Calculated properties

## interstitial hydrogen in amorphous indium gallium zinc oxide (In:Ga:Zn = 1:4:1), number of atoms: 174, sample index: 6
HISS + transition-state theory with r2SCAN prefactors results
remark: a learned potential made the glass; the activation energy is too high, to judge by measurements
log₁₀ D_q (cm² s⁻¹), q = +1, at 100 °C: -21.7
log₁₀ D_q (cm² s⁻¹), q = +1, at 200 °C: -17.3
log₁₀ D_q (cm² s⁻¹), q = +1, at 300 °C: -14.5
log₁₀ D_q (cm² s⁻¹), q = +1, at 400 °C: -12.5

## β-Si3N4(0001) with 6.0 NH2 and 6.0 NH per nm², etch step (*N)2(*NH)Si(SH) + HF(g) → (*N)2SiF(SH) + *NH2 (HF breaking the Si-N back bond (to *NH)), 1.50 nm² cell
RPBE//r2SCAN+rVV10 results
remark: not checked against measurements; other bonds change too
ΔE_rxn (separated reactants → product, best site found): 1.69 eV

## rhombohedral LaAlO3 (R-3c), aluminum vacancy (V_Al), in the q = -3 charge state
r2SCAN meta-GGA results
average net Bader charge of 6 oxygen atoms at a distance of 2.1 Å from the defect centre: -1.45 e
average net Bader charge of 8 lanthanum atoms at a distance of 3.1 Å from the defect centre: 2.13 e
average net Bader charge of 3 aluminum atoms at a distance of 3.8 Å from the defect centre: 2.51 e

## the reaction Ti(N(CH3)2)3* → Ti(N(CH3)2)2* + N(CH3)2* on N/Ti-terminated TiN(100)
r2SCAN+rVV10//rev-vdW-DF2 results
remark: this method puts whole depositions too far uphill
ΔE_r (each adsorbed species calculated separately): 0.65 eV

## SiBr2Cl* → SiBrCl* + Br* on the Si-terminated tetragonal WSi2(112) surface
RPBE//rev-vdW-DF2 results
E_TS − E_IS, with the adsorbed reactant as initial state: 0.46 eV

## an O vacancy with added F near the interface of orthorhombic Hf0.5Zr0.5O2(100) on amorphous SiO2, 0.3 Å into the orthorhombic Hf0.5Zr0.5O2 from interface 1
HSE06 hybrid DFT results
remark: one site in one model; not checked against measurements
binding energy (positive if bound) relative to interstitial F 5.9 Å into the amorphous SiO2 (Fermi level at the VBM of orthorhombic Hf0.5Zr0.5O2): -0.07 eV
binding energy (positive if bound) relative to interstitial F 5.9 Å into the amorphous SiO2 (Fermi level at mid-gap of orthorhombic Hf0.5Zr0.5O2): 2.99 eV
binding energy (positive if bound) relative to interstitial F 5.9 Å into the amorphous SiO2 (Fermi level at the CBM of orthorhombic Hf0.5Zr0.5O2): -1.49 eV

## second intermediate in the aqueous cleavage of the Si-Si bond of SiF-Si across the dimer of a nine-atom cage cut from Si(100) and capped with H (a cluster model of silicon) by OH⁻, 3 further explicit waters, etchant at 1 mol/L, associative path; at this point: with the bond broken and a new group on the center
ωB97M-V/SMD//B3LYP-D4 results
intrinsic atomic orbital (IAO) charge on the Si center: 1.14 e
charge of the departing Si atom in the intrinsic atomic orbital basis: -0.43 e
Wiberg bond index of the newly formed Si–O bond: 0.80

## electron-impact ion-pair formation from gas-phase NbF2Cl giving NbFCl⁺ and F⁻
B2GP-PLYP-D3(BJ)//ωB97X-D3(BJ) results
remark: not checked against measurements
reaction threshold energy from thermochemistry at 0 K: 10.59 eV